Crystal & System & Theory & Remark & Result \\
\hline
Si(OH)₃–OSi(OH)₃ + H₃O⁺(aq) (Si–O acid hydrolysis, SiO₂ cluster model) & 4 further explicit waters, etchant at 1 mol/L, associative path & PBE0-D3(BJ)/SMD//B3LYP-D4 & this method missed its lab check; probably too high, as the hydronium must stay beside the bond & Gibbs energy barrier at 25 °C (largest rise from the reactants or any minimum reached first) 82.0 kJ/mol; log10 of the Eyring rate per bond in s⁻¹ (25 °C, 1 mol/L of etchant) -1.6 \\
Cl-covered Si(001)-2×1 & reaction BH3(g) + Cl* → BH2* + HCl(g) (exchange with a surface group; the two bonds swap partners) at a surface Si atom, 2.36 nm² cell & transition-state theory on HSE06-D3(BJ)//r²SCAN+rVV10 with a ωB97M-V cluster correction & not checked against measurements & log10 of the rate of crossing the barrier in s⁻¹ (from the gas at 1 Torr, per free site, 400 °C) -11.5; log10 of the rate of crossing the barrier in s⁻¹ (from the gas at 1 Torr, per free site, 600 °C) -8.2; log10 of the rate of crossing the barrier in s⁻¹ (from the gas at 1 Torr, per free site, 800 °C) -6.0; log10 of the rate of crossing the barrier in s⁻¹ (from the gas at 1 Torr, per free site, 1000 °C) -4.5 \\